Calculated properties

Formula	System	Functional	Remark	¹⁷O quadrupolar coupling constant C_Q [MHz]
InGaZnO4 in the amorphous state	O atom (bonded to 2 Ga and 1 Zn; 2.94 Å from the defect) at an O vacancy holding one H (charge +1; as H on metal; the missing O was bonded to 1 In and 3 Ga; nearest metals Ga at 2.0 Å, Ga at 2.3 Å, Ga at 2.4 Å, In at 2.5 Å and Ga at 3.7 Å)	HSE06 on r2SCAN geometries	such values missed their lab check; a learned potential made the glass	5.43